Computed values

r2SCAN+rVV10 predicts that a free-standing ZrO2 slab (parent phase: polar orthorhombic Pca21, orientation: (001), cation layers: 6) (Ti-doped in the outermost cation plane of the positive polar face, 1 Zr replaced per 1×2 cell of 53 Å², 2 OH⁻ per cell added to that face and 2 H⁺ to the negative face, polar axis c) (remark: this method missed its lab check) has a segregation energy from the film's middle (negative if favorable) of -0.950 eV per Ti.
LDA on r2SCAN+rVV10 geometries gives a vacuum-separated HfO2 (101) slab containing 6 cation planes and constructed from the tetragonal structure (space group P42/nmc) (indexed on a 3.6 × 3.6 × 5.2 Å cell, bare, doped with 1 Ti for Hf per 45 Å² cell, dopants in the second cation layer) (remark: the same calculation in r2SCAN+rVV10 missed its lab check; the doped film is only metastable) a segregation energy from the film's middle (negative if favorable) of -0.093 eV per Ti.